{"compound": "ScRu₄Ge₄", "space_group": "#139", "method": "DFT-r2SCAN", "magnetic moment [μB per atom]": 0.00}
{"compound": "defect chalcopyrite mercury selenogallate", "method": "r2SCAN+rVV10", "magnetic moment [μB per atom]": 0.00}
{"compound": "LiAlSiS₄", "space_group": "#82", "method": "DFT-r2SCAN", "magnetic moment [μB per atom]": 0.00}
{"compound": "BT2", "space_group": "#63", "method": "DFT-r2SCAN", "magnetic moment [μB per atom]": 0.00}